First-principles data

Compound & Space group & System & Method & Computed bandgap energy [eV] \\
\hline
hexagonal As1 I2 K1 Sr2 & P$\bar{6}$m2 & (11$\bar{2}$0) surface plane, film 6.7 angstroms in thickness & PBEsol & 0.22 \\
orthorhombic indium orthotantalate (InTaO$_{4}$) & Cmc2$_{1}$ & - & PBE & 2.32 \\